Computed values

single interstitial Ni atom in a-HfAl₂O₅, charge +2, mean over cells / DFT-r2SCAN (remark: a learned potential made the glass) / Bader charge of Ni (at the transition state of migration) 1.17 e / net spin moment (at the transition state of migration) 2 μB / distance from Ni to its nearest atom (at the transition state of migration) 1.91 Å / strain energy of the glass (at the transition state of migration) 2.40 eV